Computed values

aluminum telluride in Cc; r2SCAN+rVV10; effective mass mn* for electrons 2° away from [101] 0.19 m0; electron effective mass along [010] 0.92 m0; effective mass mn* for electrons 2° away from [10−1] 1.1 m0
C22H18Cr2HgO10 in P-1; r2SCAN+rVV10; electron effective mass in a direction tilted 3 degrees from the c axis 3.8 m0; effective electron mass at 9° to the b* axis 13 m0; me* at 15° from a 33 m0
CsKAsP2 in Fmmm; r2SCAN+rVV10; electron effective mass along the c axis 0.26 m0; effective mass of electrons along the crystallographic a axis 0.40 m0; electron effective mass along [010] 1.5 m0
Dy2Co(SO4)2(TeO3)2 in P-1; r2SCAN+U; effective mass of electrons along the crystallographic a axis 24 m0
TlScSiS4 in P21/m; r2SCAN meta-GGA; me* at 16° from a 0.95 m0; electron effective mass along [010] 1.1 m0; electron effective mass in a direction tilted 16 degrees from the perpendicular to the ab plane 4.6 m0
Ga2Te2Se in Cc; r2SCAN+rVV10; electron effective mass along [010] 0.20 m0; effective mass of electrons along the crystallographic a axis 0.22 m0; electron effective mass perpendicular to the ab plane 1.4 m0
Cs2PdC2 in P-3m1; r2SCAN meta-GGA; effective mass of electrons in the (001) plane 1.2 m0; electron effective mass along the c axis 0.26 m0
Ca2Co2O5 in P2/c; r2SCAN+U; electron effective mass along [010] 4.5 m0; me* at 6° from a 4.6 m0; electron effective mass in a direction tilted 6 degrees from the perpendicular to the ab plane 7.7 m0